Computed values

* CdZnAl2Ga2O8 (C2/m): DFT (PBE) crystal density 5.453 g/cc, avg. NN distance r<sub>NN</sub> 1.901 Å, lattice parameter a 10.26 Å, lattice constant b 6.078 Å, cell length c 5.905 Å, ∠(a, c) of the conventional cell 124.3 °
* SSeSr<sub>2</sub> (P4/mmm): DFT (PBE) crystal density 4.016 g/cc, avg. NN distance r<sub>NN</sub> 3.093 Å, mean nearest-neighbour (NN) distance of sulfur for a coordination number of 6 3.093 Å, mean nearest-neighbour (NN) distance of selenium for a coordination number of 6 3.093 Å
* Rb2SnBr4Cl2 (I4/mmm): DFT (PBEsol) crystal density 3.942 g/cc, avg. NN distance r<sub>NN</sub> 2.799 Å, lattice parameter a 7.442 Å, cell length c 10.35 Å, mean nearest-neighbor distance d<sub>NN</sub>(Br) 2.611 Å, mean nearest-neighbor distance d<sub>NN</sub>(Cl) 2.457 Å
* Lu4Ag2LiCuS8 (Cm): DFT (PBEsol) crystal density 6.319 g/cc, avg. NN distance r<sub>NN</sub> 2.424 Å, lattice parameter a 12.64 Å, lattice constant b 7.711 Å, cell length c 9.204 Å, ∠(a, c) of the conventional cell 133.3 °
* MoSi<sub>8</sub>Ti<sub>2</sub>V (C222): DFT (r2SCAN) crystal density 4.814 g/cc, avg. NN distance r<sub>NN</sub> 2.492 Å, lattice parameter a 8.158 Å, lattice constant b 8.478 Å, cell length c 4.661 Å, mean nearest-neighbour (NN) distance of molybdenum for a coordination number of 10 2.660 Å
* GaInPSb (Cm): DFT (PBEsol) crystal density 5.216 g/cc, avg. NN distance r<sub>NN</sub> 2.504 Å, lattice parameter a 21.93 Å, lattice constant b 4.201 Å, cell length c 6.992 Å, ∠(a, c) of the conventional cell 90.00 °
* CdHg<sub>3</sub>Te<sub>6</sub>Zn<sub>2</sub> (P1): DFT (PBEsol) crystal density 6.957 g/cc, avg. NN distance r<sub>NN</sub> 2.691 Å, lattice parameter a 7.767 Å, lattice constant b 7.772 Å, cell length c 7.786 Å, mean nearest-neighbour (NN) distance of cadmium for a coordination number of 4 2.804 Å
* HgKO<sub>2</sub>Rb (Cmcm): DFT (PBEsol) crystal density 5.231 g/cc, avg. NN distance r<sub>NN</sub> 2.262 Å, lattice parameter a 5.689 Å, lattice constant b 14.08 Å, cell length c 5.661 Å, mean nearest-neighbour (NN) distance of potassium for a coordination number of 5 2.816 Å